At the r²SCAN level, As$_{3}$Sc$_{4}$Se (Cmmm, No. 65) shows a resistivity rise at 300 K of 0.39 % per K, a resistivity at 77 K of 1.7 μΩ cm, a resistivity of 8nm wire along best of three axes at 300 K of 32 μΩ cm, a current weighted mean free path at 300 K of 14 nm, a Drude lifetime at 300 K of 20 fs and an electronic thermal conductivity by Wiedemann Franz at 300 K of 44 W/(m K).

According to r²SCAN, CsCl-type IrSc has a resistivity rise at 300 K of 0.37 % per K, a resistivity at 77 K of 0.50 μΩ cm, a resistivity of 8nm wire along best of three axes at 300 K of 31 μΩ cm, a current weighted mean free path at 300 K of 110 nm, a Drude lifetime at 300 K of 120 fs and an electronic thermal conductivity by Wiedemann Franz at 300 K of 230 W/(m K).

At the r²SCAN level, C$_{2}$NbTa (P4/mmm, No. 123) shows a resistivity rise at 300 K of 0.39 % per K, a resistivity at 77 K of 3.1 μΩ cm, a resistivity of 8nm wire along best of three axes at 300 K of 26 μΩ cm, a current weighted mean free path at 300 K of 3.4 nm, a Drude lifetime at 300 K of 3.6 fs and an electronic thermal conductivity by Wiedemann Franz at 300 K of 34 W/(m K).

According to PBEsol + spin-orbit coupling, Bi$_{2}$InSe$_{4}$ (R-3m, No. 166) has a resistivity rise at 300 K of 0.34 % per K, a resistivity at 77 K of 61 μΩ cm, a resistivity of 8nm wire along best of three axes at 300 K of 270 μΩ cm, a current weighted mean free path at 300 K of 0.77 nm, a Drude lifetime at 300 K of 1.6 fs and an electronic thermal conductivity by Wiedemann Franz at 300 K of 2.7 W/(m K).

According to r²SCAN, TaW7 (Im-3m) has a resistivity rise at 300 K of 0.37 % per K, a resistivity at 77 K of 0.58 μΩ cm, a resistivity of 8nm wire along best of three axes at 300 K of 19 μΩ cm, a current weighted mean free path at 300 K of 25 nm, a Drude lifetime at 300 K of 23 fs and an electronic thermal conductivity by Wiedemann Franz at 300 K of 170 W/(m K).

According to r²SCAN, N$_{2}$SiTi$_{4}$ (Cmcm, No. 63) has a resistivity rise at 300 K of 0.43 % per K, a resistivity at 77 K of 3.7 μΩ cm, a resistivity of 8nm wire along best of three axes at 300 K of 37 μΩ cm, a current weighted mean free path at 300 K of 3.8 nm, a Drude lifetime at 300 K of 11 fs and an electronic thermal conductivity by Wiedemann Franz at 300 K of 15 W/(m K).

According to PBEsol + spin-orbit coupling, AsPtSr (P6$_{3}$/mmc, No. 194) has a resistivity rise at 300 K of 0.34 % per K, a resistivity at 77 K of 9.8 μΩ cm, a resistivity of 8nm wire along best of three axes at 300 K of 39 μΩ cm, a current weighted mean free path at 300 K of 3.2 nm, a Drude lifetime at 300 K of 4.9 fs and an electronic thermal conductivity by Wiedemann Franz at 300 K of 16 W/(m K).

At the r²SCAN level, Ge$_{5}$Rh$_{9}$Y$_{4}$ (R-3m, No. 166) shows a resistivity rise at 300 K of 0.35 % per K, a resistivity at 77 K of 9.1 μΩ cm, a resistivity of 8nm wire along best of three axes at 300 K of 30 μΩ cm, a current weighted mean free path at 300 K of 4.1 nm, a Drude lifetime at 300 K of 8.5 fs and an electronic thermal conductivity by Wiedemann Franz at 300 K of 15 W/(m K).